First-principles data

Task: estimate the binary-encounter-Bethe (BEB) theory on Hartree-Fock orbitals with an ωB97M-V threshold result for gaseous BF3(NCMe) (name: (acetonitrile)trifluoroboron) (remark: not checked against measurements; its ionization threshold is unsure).
Answer: electron-impact TICS at 15 eV 0.208 Å², electron-impact TICS at 20 eV 1.32 Å², electron-impact TICS at 30 eV 4.48 Å², electron-impact TICS at 50 eV 7.87 Å², electron-impact TICS at 70 eV 9.20 Å² and electron-impact TICS at 100 eV 9.69 Å²

Q: What does LAK ΔSCF on r2SCAN geometries give for the nearest metal to an H on metal at an O vacancy holding one H (charge -1; with two electrons trapped on metals) in amorphous Ga-Zn oxide (Ga:Zn = 5:1) (remark: not checked against measurements; a learned potential made the glass; without the cell's charged background, about 0.2 eV higher per unit of positive charge; most sites are probably less stable than at charge +1)?
A: The mean Ga 2p core-level binding-energy shift over 4 Ga sites (relative to the Ga mean in the defect-free film) is -0.52 eV, the Ga 2p CLS (min. of 4 Ga sites, site BE minus average Ga BE in the defect-free film) is -0.77 eV and the XPS binding-energy shift of Ga 2p from the gallium average in the defect-free film (highest value among 4 sites where the probed atom is Ga) is -0.31 eV.

Task: estimate the DFT-r2SCAN result for fluorine at an interstitial site (F_i) in Ge-I (in its lowest form at each charge).
Answer: triply degenerate eigenvalue of the elastic dipole tensor (q = -1, EF = Ev, > 0 for dilatation of the crystal) 2.8 eV

Q: What does RPBE//rev-vdW-DF2 give for the reaction Rh(acac)2* + O* → Rh(CH3C(O)CHC(CH2)O)(acac)* + OH* on Rh(111) (acac: acetylacetonate)?
A: The barrier height from the separately adsorbed reactants is 0.98 eV.

Q: What does r2SCAN+rVV10 give for a full inhibitor layer of hexanethiol (bound by HexSH → C6H13* + S* + ½ H2) on clean Mo(110) (1.54 nm² cell, 2.6 molecules per nm²) (remark: this method missed its lab check on layers' densities and losses; the first product reacted further; this form may be reached only by further steps)?
A: The mean reaction energy, ΔE_rxn, per molecule is -4.53 eV and the reaction energy of putting back the most weakly held molecule is -4.25 eV.

Q: What does DFT-r2SCAN give for N migration by the interstitial mechanism in RhAl (space group Pm-3m) (at the highest saddle for diffusion in three dimensions, N next to 2 Al and 2 Rh)?
A: The net Bader charge of nitrogen is -1.82 e and the nitrogen atomic volume V from Bader partitioning is 10.7 Å3.

Q: What does transition-state theory on optB88-vdW//r2SCAN+rVV10 give for (cyclopentadienyl)trimethoxohafnium adsorbed on a full inhibitor layer of acetic acid (bound by AcOH → C2H3O2* + ½ H2; 7.6 per nm²), less one molecule per cell, on clean Ru(0001) (1.57 nm² cell) (remark: not checked against measurements; with estimated vibrations)?
A: The activation energy for molecular desorption from the Arrhenius equation at 250 °C is 0.85 eV, the decadic logarithm of the molecular desorption rate constant in s⁻¹ at 150 °C is 8.2, the decadic logarithm of the molecular desorption rate constant in s⁻¹ at 250 °C is 10.2 and the decadic logarithm of the molecular desorption rate constant in s⁻¹ at 350 °C is 11.5.

Q: What does LDA on r2SCAN+rVV10 geometries give for an unsupported (111) nanosheet comprising 5 cationic layers of m-Hf0.5Zr0.5O2 (P21/c) (Hf and Zr in alternate planes, with 3 HCl taken up on each face per 49 Å² cell) (remark: not checked against measurements; sensitive to the arrangement of H)?
A: The magnitude of the vacuum-level step across the film is 0.77 eV.

Task: estimate the CCSD(T)//ωB97X-D3(BJ) result for gaseous BO2 (name: boron dioxide) (remark: not checked against measurements).
Answer: ionization energy without geometry relaxation 13.14 eV, adiabatic ionization potential 13.09 eV, vertical EA 4.51 eV and vertical electron detachment energy of the anion 4.51 eV

Q: What does PBEsol (partly with r2SCAN force constants) + T-matrix and Boltzmann transport give for nickel at an interstitial site (Ni_i) in 4H-SiC (4H polytype, neutral, averaged over directions) (remark: the same calculation in r2SCAN missed its lab check; rough, as it's largely extrapolated to long waves; from a small supercell, whose images affect the defect strongly)?
A: The lattice thermal conductivity (LTC) with 1 × 10^21 defects/cm^3 at T = 300 K is 72.3 W/(m K).

Task: estimate the LC-ωPBE-D3(BJ)/SMD//B3LYP-D4 result for the breaking of the Ge-H bond by aqueous HF2⁻ in germanium modeled as the cluster Ge(GeH3)F2-H (3 further explicit waters, etchant at 1 mol/L, associative path) (remark: this method missed its lab check; ωB97M-V's barriers for Ge and SiGe are far above those from measured etch rates).
Answer: activation free energy at 25 °C (largest rise from the reactants or any earlier minimum) 118.8 kJ mol⁻¹ and log10 of the pseudo-first-order Eyring rate constant per bond in s⁻¹ at 25 °C and 1 mol/L etchant -8.0

Q: What does transition-state theory on r2SCAN+rVV10 give for the reaction [CH2O]* + Hf(NEtMe)4 → NEtMe* + [CH2O]Hf(NEtMe)3* (Hf(NEtMe)4 = tetrakis(ethylmethylamido)hafnium) at a full inhibitor layer of trimethoxy(propyl)silane (bound by Si(nPr)(OMe)3 → SiC5H13O2* + CH2O* + ½ H2; 2.0 per nm²) on clean W(110) (1.48 nm² cell, gas at 10 Pa) (remark: not checked against measurements; other bonds change too; with estimated vibrations)?
A: The log10(ν / s⁻¹) of the reaction out of the adsorbed state at 250 °C is 9.4 and the lg(k/s⁻¹) for the reaction starting from the adsorbed state, 250 °C is -9.7.

Q: What does ωB97M-V without VV10//ωB97X-D3(BJ) give for gaseous SiH(SH) (name: hydrido(sulfanyl)silicon)?
A: The dipole moment is 0.66 D.

Q: What does r2SCAN-D4//ωB97X-D3(BJ) give for the gas-phase ion-pair formation e⁻ + MeCN → CN⁻ + CH3⁺ + e⁻ (parent molecule: acetonitrile) (remark: not checked against measurements)?
A: The thermodynamic energy threshold E_thr at 0 K is 11.45 eV.

Task: estimate the DFT-r2SCAN result for boron at an interstitial site (B_i) in TiSi (space group Pnma).
Answer: relaxation volume in a 192-site supercell 7.0 Å3, nearest defect atom–Si distance 1.98 Å and Bader net charge of the boron atom forming the defect -2.07 e

Q: What does RPBE give for an F interstitial at the Σ5 (310)/[001] symmetric tilt GB in CoSi2 (fluorite structure) (one solute atom per 0.89 nm²) (remark: not checked against measurements; the fracture surfaces are metastable; the host has moments that may be an artifact)?
A: The Δ(2γ_int) per solute atom in the Rice-Wang model, solute at its most stable site on either fracture surface (negative = embrittling) is -2.30 eV.

Q: What does r2SCAN ΔSCF on r2SCAN+rVV10 geometries give for a Cl atom (bonded to Si; Cl-Si 2.12 Å) of intact adsorbed SiCl4 on clean monoclinic HfO2(-111) surface (coverage 0.76 per nm²) (remark: its lab check passed, but had no case like this; at best metastable, as a reacted form is lower)?
A: The Cl 2p3/2 BE (vs. E_vac of the adsorbate-free surface, one-point calibration to experiment) is 203.78 eV.

Q: What does RPA@PBEsol//r2SCAN+rVV10 give for the reaction HCl(g) → HCl(surface, split or whole) on otherwise bare In2O3(111) slab in the bixbyite structure carrying 6.8 adsorbed HCl per nm² (1.78 nm² cell) (remark: not checked against measurements; a rebuilt layer, which a real surface needn't reach)?
A: The mean energy of reaction for building up this coverage from zero is -1.38 eV.

Q: What does transition-state theory on HSE06-D3(BJ)//r2SCAN+rVV10 give for the ligand transfer F* + SiCl4 → Cl* + SiFCl3, which hands Cl to a top Al atom (originally bonded to 2 O and 2 F) on F-terminated α-Al2O3(0001) (10.2 F/nm²) (1.37 nm² cell) (remark: r2SCAN+rVV10 missed its lab check on barriers; the starting site has a lower form)?
A: The lg(r/s⁻¹) per free surface site at 150 °C, starting from the gas at a pressure of 1 Torr is -0.8, the lg(r/s⁻¹) per free surface site at 250 °C, starting from the gas at a pressure of 1 Torr is -0.4, the lg(r/s⁻¹) per free surface site at 350 °C, starting from the gas at a pressure of 1 Torr is -0.2, the log10 of the kinetic constant in s⁻¹ for the adsorbed molecule passing over the barrier at 150 °C is 6.1, the log10 of the kinetic constant in s⁻¹ for the adsorbed molecule passing over the barrier at 250 °C is 7.2 and the log10 of the kinetic constant in s⁻¹ for the adsorbed molecule passing over the barrier at 350 °C is 7.9.

Q: What does PBE0-D3(BJ) give for the gas-phase reaction Ru(EtCp)Et(CO)2 → Ru(EtCp)H(CO)2 + C2H4 (remark: not checked against measurements)?
A: The enthalpy of reaction at 298 K is 71.4 kJ mol⁻¹ and the ΔS_rxn at 298 K and 1 bar is 163 J/(mol K).

Q: What does r2SCAN+rVV10 give for wz-Ga0.75Sc0.25N with a cation-site Lu concentration of 8.33% (stress-free, one quasi-random Ga32Sc12Lu4N48 cell)?
A: The effective coordination number of gallium is 4.0, the mean bond length at Ga sites is 1.961 Å, the effective coordination number of lutetium is 4.0, the mean bond length at Lu sites is 2.155 Å, the effective coordination number of scandium is 4.0 and the mean bond length at Sc sites is 2.084 Å.

Q: What does ωB97M-V/SMD//B3LYP-D4 give for the intermediate of the Ge(GeH3)2(OH)-SiH3 + F⁻ reaction (Ge–Si cleavage, aqueous, SiGe cluster model) (3 further explicit waters, etchant at 1 mol/L, direct path with no adduct; at this point: with the bond broken and a new group on the center)?
A: The intrinsic atomic orbital partial charge on the central germanium atom is 0.94 e, the IAO partial charge of the leaving silicon atom is -0.27 e and the WBI of the newly formed Ge–F bond is 0.57.

Q: What does DFT-PBEsol give for a (243) slab of Ir (space group Fm-3m) (unreconstructed, vicinal to (111)) (remark: not checked against measurements)?
A: The work function Φ is 5.29 eV.
Experimentally, Ir (fcc, Fm-3m) has a work function of 5.3 eV (polycrystal).

Q: What does ωB97M-V without VV10//ωB97X-D3(BJ) give for gaseous ZnMe(O2CH) (name: (formato)(methyl)zinc)?
A: The dipole moment is 0.17 D.